Calculated properties

Q: What does B2GP-PLYP-D3(BJ)//ωB97X-D3(BJ) give for the gas-phase dissociative ionization e⁻ + SiCl3(hfac) → SiCl3⁺ + hfac + 2 e⁻ (hfac: hexafluoroacetylacetonato) (remark: not checked against measurements)?
A: The reaction threshold energy from thermochemistry at 0 K is 12.20 eV.

Task: estimate the r2SCAN-D4//ωB97X-D3(BJ) result for the dipolar dissociation (DD) channel e + VCl3(NiPr2) → Cl⁻ + [VCl2(NiPr2)]⁺ + e (gas phase, rearranged cation) (remark: not checked against measurements; a ground state's spin is unsure).
Answer: reaction threshold energy from thermochemistry at 0 K 7.40 eV

Task: estimate the B2GP-PLYP-D3(BJ)//ωB97X-D3(BJ) result for the gas-phase dissociative ionization e⁻ + CrO2(OH)(OtBu) → CrO(OH)(OtBu) + O⁺ + 2 e⁻ (remark: not checked against measurements; the double hybrid and the other functionals disagree; spin-contaminated).
Answer: reaction threshold energy from thermochemistry at 0 K 19.83 eV

Q: What does CCSD(T)//ωB97X-D3(BJ) give for the gas-phase dissociative electron attachment e⁻ + MgH(NEt2) → MgH + NEt2⁻ (remark: not checked against measurements)?
A: The reaction threshold energy from thermochemistry at 0 K is 2.43 eV.

Task: estimate the CCSD(T)//ωB97X-D3(BJ) result for the gas-phase dissociative ionization e⁻ + Si(OMe)2(OEt) → Si(OMe)2 + OEt⁺ (rearranged) + 2 e⁻ (remark: not checked against measurements).
Answer: reaction threshold energy from thermochemistry at 0 K 9.15 eV

Task: estimate the PBE0-D3(BJ)//ωB97X-D3(BJ) result for the gas-phase ion-pair formation e⁻ + BCl2(hfac) → BCl(hfac)⁺ + Cl⁻ + e⁻ (hfac: hexafluoroacetylacetonato) (remark: not checked against measurements).
Answer: reaction threshold energy from thermochemistry at 0 K 6.98 eV

Task: estimate the ωB97M-V//ωB97X-D3(BJ) result for the gas-phase dissociative electron attachment e⁻ + SbMe2(NEt2) → SbMe2 + NEt2⁻ (remark: not checked against measurements).
Answer: reaction threshold energy from thermochemistry at 0 K 1.51 eV

Q: What does PBE0-D3(BJ)//ωB97X-D3(BJ) give for the gas-phase dissociative ionization e⁻ + MnCp(CO)2(PF3) → MnCp(CO)2 + PF3⁺ + 2 e⁻ (remark: not checked against measurements; the double hybrid and the other functionals disagree; a ground state's spin is unsure)?
A: The reaction threshold energy from thermochemistry at 0 K is 13.12 eV.

Task: estimate the r2SCAN-D4//ωB97X-D3(BJ) result for the gas-phase dissociative electron attachment e⁻ + MnCp(CO)2(PF3) → Mn(CO)2(PF3) + Cp⁻ (remark: not checked against measurements; the double hybrid and the other functionals disagree).
Answer: reaction threshold energy from thermochemistry at 0 K 3.21 eV

Q: What does ωB97M-V//ωB97X-D3(BJ) give for the gas-phase dissociative ionization e⁻ + Y(NMe2)2(OH) → Y(NMe2)(OH)⁺ + NMe2 + 2 e⁻ (remark: not checked against measurements)?
A: The reaction threshold energy from thermochemistry at 0 K is 8.82 eV.

Task: estimate the CCSD(T)//ωB97X-D3(BJ) result for the gas-phase dissociative ionization e⁻ + ZrCl3(OEt) → ZrCl2(OEt)⁺ + Cl + 2 e⁻ (remark: not checked against measurements).
Answer: reaction threshold energy from thermochemistry at 0 K 12.08 eV

Q: What does r2SCAN-D4//ωB97X-D3(BJ) give for dissociative electron capture by gaseous W(PF3)4 to form the W(PF3)3⁻ anion and neutral PF3 (remark: not checked against measurements)?
A: The reaction threshold energy from thermochemistry at 0 K is -0.41 eV.